Simulation summary

WAlSe4 in Cmmm by GGA-PBEsol (remark: without LO-TO splitting) => ω_max(Γ) 352 cm⁻¹
HfNbMn2 in P4/mmm by PET-OMat-S (machine-learned potential) (remark: without LO-TO splitting) => ω_max(Γ) 256 cm⁻¹
W2N3 in P6_3/mmc by r2SCAN+D3(BJ) (remark: without LO-TO splitting) => ω_max(Γ) 717 cm⁻¹
Hf2Ta2CN3 in P4mm by PET-OMat-S (machine-learned potential) (remark: without LO-TO splitting) => ω_max(Γ) 638 cm⁻¹